Formula  Space group  Case  Method  Remark  Result  observed
CuSe(110)  F-43m, no. 216  9.6 Å film  PBEsol  -  surface energy 0.5 J/m²  -
O2V(R)  -  (001) face, 7.1 Å film  WC  doubtful: it includes the strain energy of another functional's geometry  surface energy 1.4 J/m²  -
Cu(001)  -  7.2 Å film  CHGNet 0.3.0 (machine-learned potential)  -  surface energy 1.0 J/m²  Cu (Fm-3m): mean surface energy = 1.65 J/m²
Ge2N4Si(010)  P2_1/m, no. 11  7.6 Å film  PBEsol  -  surface energy 2.4 J/m²  -
Cd3HgS4  Pm, no. 6  -  PBE+D3(BJ)  -  calculated band gap 0.6 eV  -
C15 Mo2Zr  Fd-3m, no. 227  Hf atom occupying a Zr lattice site, 1 in 8  PBEsol  -  substitution energy -0.1 eV  -
Mg2O6SiTi  R3, no. 146  -  r2SCAN  -  calculated band gap 4.0 eV  -
C5GeSi6  P31m, no. 157  neutral vacant Si site (site 3 of 3), 36-atom cell  r2SCAN  -  mean outward shift of the defect site's first shell of neighbours 0.059 Å; largest shift of a host atom 1.825 Å  -
Al4P3As  Amm2  neutral Al vacancy (next to 4 P), under -1.2% of biaxial strain in the (001) plane, 32-atom cell, from the pure elements  PBE+D3  doubtful: it includes the strain energy of another functional's geometry  defect formation energy 5.1 eV  -
AlAs4In3  Pmm2, no. 25  neutral Al antisite on the In site (site 1 of 2), 32-atom cell  PBE  -  calculated gap between filled and empty levels 0.024 eV  -
C4MoZr3  C2/m, no. 12  -  PBEsol  -  density of states within about 0.4 eV of the Fermi level 0.339 states/eV per atom  -
Bi2Se3  Pnma, no. 62  neutral interstitial F atom, 40-atom cell  PBE+D3(BJ)  -  largest shift of a host atom 0.201 Å  -
LaLi3PSb  P3m1, no. 156  -  HSE06  -  calculated band gap 0.8 eV  -
Mo2S8TaW  Pmm2, no. 25  Cl atom occupying a S lattice site (next to 1 Mo and 2 W), 1 in 16  PET-OMat-S (machine-learned potential)  doubtful: it includes the strain energy of another functional's geometry  substitution energy 0.7 eV  -
Al3Ni4Sn  Im-3m, no. 229  neutral Al antisite on the Ni site, 32-atom cell  LDA  -  density of states within about 0.4 eV of the Fermi level 0.302 states/eV per atom  -
As2In5P2Sb(100)  I-4m2, no. 119  4.3 Å film  LDA  -  electron affinity 3.9 eV  -